Compound & Space group & System & Theory & Remark & Result \\
\hline
Sn$_2$Ga$_3$FeSc$_3$ & No. 189 & neutral Ga-on-Sc antisite (Ga$_{Sc}$), 27 atoms per supercell & PBEsol+DMFT & - & largest persistent d-electron local moment in the paramagnet 0.231 Bohr magnetons; instantaneous d-shell moment (maximum over sites) 1.748 Bohr magnetons \\
SnZnRh & No. 216 & neutral Rh-on-Zn antisite (Rh$_{Zn}$), 24 atoms per supercell & PBEsol+DMFT & - & largest persistent d-electron local moment in the paramagnet 0.118 Bohr magnetons; instantaneous d-shell moment (maximum over sites) 1.234 Bohr magnetons \\
Cu$_2$Ni$_{12}$PtAl & No. 139 & - & PBEsol+DMFT & - & largest persistent d-electron local moment in the paramagnet 0.324 Bohr magnetons; instantaneous d-shell moment (maximum over sites) 1.033 Bohr magnetons; mass enhancement factor 2.005 \\
MnFe6Ge & P-6m2 & - & PBEsol+DMFT & - & largest persistent d-electron local moment in the paramagnet 0.817 Bohr magnetons; instantaneous d-shell moment (maximum over sites) 2.300 Bohr magnetons \\
VS$_2$N$_3$Cl$_2$ & No. 2 & neutral N vacancy (Vac$_{N}$) (next to 2 S), 32 atoms per supercell & PBEsol+DMFT & - & largest persistent d-electron local moment in the paramagnet 0.789 Bohr magnetons; instantaneous d-shell moment (maximum over sites) 1.724 Bohr magnetons \\
MnAgSe$_2$ & No. 164 & neutral Se vacancy (V$_{Se}$), 36 atoms per supercell & PBEsol+DMFT & - & largest persistent d-electron local moment in the paramagnet 4.208 Bohr magnetons; instantaneous d-shell moment (maximum over sites) 4.289 Bohr magnetons \\
In$_6$AuNi$_2$Pd & No. 6 & - & PBEsol+DMFT & - & largest persistent d-electron local moment in the paramagnet 0.041 Bohr magnetons; instantaneous d-shell moment (maximum over sites) 0.952 Bohr magnetons; mass enhancement factor 1.129 \\
D03 GaFe$_3$ & No. 225 & Sn on the Ga site (Sn$_{Ga}$), 12.5% Sn doping & PBEsol+DMFT & - & largest persistent d-electron local moment in the paramagnet 2.378 Bohr magnetons; instantaneous d-shell moment (maximum over sites) 2.644 Bohr magnetons \\
Ag$_8$Ni & No. 139 & neutral interstitial O (O$_{i}$), 27 atoms per supercell & PBEsol+DMFT & - & largest persistent d-electron local moment in the paramagnet 0.537 Bohr magnetons; instantaneous d-shell moment (maximum over sites) 1.040 Bohr magnetons \\
manganese pyroantimonate & No. 227 & N on the O site (N$_{O}$) (4-fold site), 1 out of 28 & PBEsol+DMFT & not the ground state & largest persistent d-electron local moment in the paramagnet 4.897 Bohr magnetons; instantaneous d-shell moment (maximum over sites) 4.907 Bohr magnetons \\
NiCo & No. 187 & (11$\bar{2}$0) face, 4.9 Å thick & PBEsol+DMFT & - & largest persistent d-electron local moment in the paramagnet 1.664 Bohr magnetons; instantaneous d-shell moment (maximum over sites) 1.892 Bohr magnetons \\
HfMnF$_6$ & No. 148 & - & PBEsol+DMFT & - & largest persistent d-electron local moment in the paramagnet 4.914 Bohr magnetons; instantaneous d-shell moment (maximum over sites) 4.923 Bohr magnetons \\
CrAgRb$_2$Cl$_6$ & No. 225 & neutral Ag-on-Cr antisite (Ag$_{Cr}$), 40 atoms per supercell & PBEsol+DMFT & - & largest persistent d-electron local moment in the paramagnet 3.230 Bohr magnetons; instantaneous d-shell moment (maximum over sites) 3.404 Bohr magnetons \\
AlZnPdRh & No. 99 & - & PBEsol+DMFT & - & largest persistent d-electron local moment in the paramagnet 0.000 Bohr magnetons; instantaneous d-shell moment (maximum over sites) 1.070 Bohr magnetons; mass enhancement factor 1.045 \\
D03-ordered triiron aluminide & - & Li on the Al site (Li$_{Al}$), 1 out of 8 & PBEsol+DMFT & - & largest persistent d-electron local moment in the paramagnet 2.199 Bohr magnetons; instantaneous d-shell moment (maximum over sites) 2.532 Bohr magnetons \\
barium iron niobate & No. 123 & Ti on the Nb site (Ti$_{Nb}$), 1 out of 4 & PBEsol+DMFT & not the ground state & largest persistent d-electron local moment in the paramagnet 4.430 Bohr magnetons; instantaneous d-shell moment (maximum over sites) 4.495 Bohr magnetons \\
RuLuNaH$_6$ & No. 216 & neutral Lu vacancy (V$_{Lu}$), 36 atoms per supercell & PBEsol+DMFT & - & largest persistent d-electron local moment in the paramagnet 0.627 Bohr magnetons; instantaneous d-shell moment (maximum over sites) 1.423 Bohr magnetons \\
Ni$_{14}$MoNb & No. 123 & Zn on the Ni site (Zn$_{Ni}$) (site 2 of 5), 1 out of 28 & PBEsol+DMFT & - & largest persistent d-electron local moment in the paramagnet 0.507 Bohr magnetons; instantaneous d-shell moment (maximum over sites) 1.781 Bohr magnetons \\
Ga$_2$NiRh$_4$Mn & No. 123 & neutral Ga vacancy (V$_{Ga}$) (site 2 of 2), 32 atoms per supercell & PBEsol+DMFT & - & largest persistent d-electron local moment in the paramagnet 3.761 Bohr magnetons; instantaneous d-shell moment (maximum over sites) 3.903 Bohr magnetons \\
titanium dioxide-II & No. 60 & - & PBEsol+DMFT & - & largest persistent d-electron local moment in the paramagnet 0.056 Bohr magnetons; instantaneous d-shell moment (maximum over sites) 1.155 Bohr magnetons \\
τ-Al$_3$Co$_{20}$B$_6$ & - & Se on the B site (Se$_{B}$), 1 out of 6 & PBEsol+DMFT & - & largest persistent d-electron local moment in the paramagnet 0.699 Bohr magnetons; instantaneous d-shell moment (maximum over sites) 1.560 Bohr magnetons \\
xifengite (Fe$_5$Si$_3$) & - & vanadium on the Fe site (8-fold site), 1 out of 20 & PBEsol+DMFT & - & largest persistent d-electron local moment in the paramagnet 1.101 Bohr magnetons; instantaneous d-shell moment (maximum over sites) 2.007 Bohr magnetons \\
Ni$_5$Co$_6$Ir & No. 65 & neutral Ni vacancy (V$_{Ni}$) (site 3 of 3), 36 atoms per supercell & PBEsol+DMFT & - & largest persistent d-electron local moment in the paramagnet 1.110 Bohr magnetons; instantaneous d-shell moment (maximum over sites) 1.720 Bohr magnetons \\
Cs3CoCl5 & I4/mcm & Br substituting for Cl (next to 1 Co), 1 in 20 & PBEsol+DMFT & - & largest persistent d-electron local moment in the paramagnet 2.882 Bohr magnetons; instantaneous d-shell moment (maximum over sites) 2.903 Bohr magnetons \\
Pt$_8$Co & No. 139 & (110) face, 11.7 Å thick & PBEsol+DMFT & - & largest persistent d-electron local moment in the paramagnet 1.828 Bohr magnetons; instantaneous d-shell moment (maximum over sites) 2.022 Bohr magnetons \\
Al$_6$CuRu$_7$ & No. 123 & Cd on the Al site (Cd$_{Al}$) (site 1 of 3), 8.33% Cd doping & PBEsol+DMFT & - & largest persistent d-electron local moment in the paramagnet 0.306 Bohr magnetons; instantaneous d-shell moment (maximum over sites) 1.512 Bohr magnetons \\
Co$_2$Ge$_3$O$_8$ & No. 12 & (110) face, 14.7 Å thick & PBEsol+DMFT & - & largest persistent d-electron local moment in the paramagnet 2.916 Bohr magnetons; instantaneous d-shell moment (maximum over sites) 2.932 Bohr magnetons \\
MoVCrO$_7$ & No. 2 & Mn on the Cr site (Mn$_{Cr}$), 1 out of 4 & PBEsol+DMFT & - & largest persistent d-electron local moment in the paramagnet 3.824 Bohr magnetons; instantaneous d-shell moment (maximum over sites) 3.912 Bohr magnetons \\
AuNi$_3$La$_2$As$_4$ & No. 115 & - & PBEsol+DMFT & - & largest persistent d-electron local moment in the paramagnet 0.127 Bohr magnetons; instantaneous d-shell moment (maximum over sites) 0.994 Bohr magnetons \\
In$_4$Co$_2$Sc$_3$ & No. 174 & Fe on the Co site (Fe$_{Co}$) (6-fold site), 1 out of 6 & PBEsol+DMFT & - & largest persistent d-electron local moment in the paramagnet 2.031 Bohr magnetons; instantaneous d-shell moment (maximum over sites) 2.354 Bohr magnetons \\
Co$_5$Rh$_4$ & No. 139 & - & PBEsol+DMFT & - & largest persistent d-electron local moment in the paramagnet 0.968 Bohr magnetons; instantaneous d-shell moment (maximum over sites) 1.722 Bohr magnetons \\
TiVLiSe$_4$ & No. 8 & (010) face, 3.5 Å thick & PBEsol+DMFT & - & largest persistent d-electron local moment in the paramagnet 1.670 Bohr magnetons; instantaneous d-shell moment (maximum over sites) 2.223 Bohr magnetons \\